Computed values

According to DFT-r2SCAN, the (010) surface of SnGeSeTe in R3m (6.3 Å film) (remark: doubtful: it includes the strain energy of another functional's geometry) has a surface energy of 0.34 J/m². At the DFT-HSE06 level, a Mg2 Ru2 Sn1(100) slab in P4/mbm (film thickness 9.9 Å) shows a N(E) within ~0.2 eV of EF of 0.498 states/eV per atom.